First-principles data

A Ga atom (with a share of the trapped electrons; neighbours O at 1.85, 1.88 and 2.02 Å; nearest metal In at 2.88 Å; 1.4 Å from the defect) at an O vacancy (charge 0; the missing O was bonded to 2 In and 1 Ga; nearest metals Ga at 1.4 Å, In at 1.7 Å, In at 2.3 Å, Ga at 3.3 Å and Zn at 3.8 Å) in InGaZnO₄ (amorphous, low density, 4.75 g/cm³) was studied in r²SCAN ΔSCF (remark: not checked against measurements; a learned potential made the glass), where its Ga 2p BE shift vs. mean Ga BE of the defect-free film equals -0.27 eV.